Simulation summary

Within sX-LDA, HfPdSi (No. 62) is found to have a theoretical band gap of 0.00 eV.

Within DFT (r2SCAN), Ga3PAsSb (No. 156) is found to have a volume of 23.9 Å³/atom.

Within DD-RSH-CAM, Na2CdGeSe2S2 (No. 5) is found to have a theoretical band gap of 3.26 eV.

Within hybrid DFT (HSE06), HfNb5Pd2 (No. 71) ((100) plane strained biaxially by -2%) is found to have a volume of 17.3 Å³/atom.

Within HSE06+D3, AlSBr (No. 12) is found to have a lowest optical phonon at the zone centre (negative if imaginary) of 42.25 cm⁻¹.

WAlO4 (No. 14) was studied in hybrid DFT (HSE06), where its formation energy equals -2.34 eV/atom.

fluorite-type CoSi2 (Fm-3m) (-2% uniaxial strain along [111]) was studied in hybrid DFT (HSE06), where its theoretical band gap equals 0.00 eV.

BaSrGa2Al2 (No. 99) was studied in DFT (LDA), where its density of states within about 0.4 eV of the Fermi level equals 0.389 states/eV per atom.